Computed values

(101) Y3Ni2Zn surface (P4/mmm, tetragonal), 9.7 Å thick; PBEsol; electronic DOS in a window of about ±0.2 eV centered on the Fermi energy 0.737 states/eV per atom
(10-10) Y3Ni2AuIn3 surface (P-62m, hexagonal), 19.5 Å thick; HSE06 (remark: doubtful); electronic DOS in a window of about ±0.2 eV centered on the Fermi energy 0.466 states/eV per atom
FeSi2 (P4/mmm), (110) surface, 7.6 Å film; PBEsol; electronic DOS in a window of about ±0.2 eV centered on the Fermi energy 0.678 states/eV per atom
Ca2PtP, (010) film, about 9 Å thick (on the ordered crystal's own axes), with Sr for the outermost Ca; r2SCAN; electronic DOS in a window of about ±0.2 eV centered on the Fermi energy 0.406 states/eV per atom
(10-10) HfTaGaC surface (P-3m1, trigonal), 13.7 Å thick; r2SCAN; electronic DOS in a window of about ±0.2 eV centered on the Fermi energy 0.404 states/eV per atom
(100) Pt5Sn surface (C2/m, monoclinic), 16.7 Å thick; PBEsol; electronic DOS in a window of about ±0.2 eV centered on the Fermi energy 0.967 states/eV per atom
(110) TaW5 surface (C2/m, monoclinic), 6.0 Å thick; PBEsol; electronic DOS in a window of about ±0.2 eV centered on the Fermi energy 0.885 states/eV per atom
(010) Ba2CaNbO6 surface (C2/m, monoclinic), 8.9 Å thick; PBEsol; electronic DOS in a window of about ±0.2 eV centered on the Fermi energy 0.981 states/eV per atom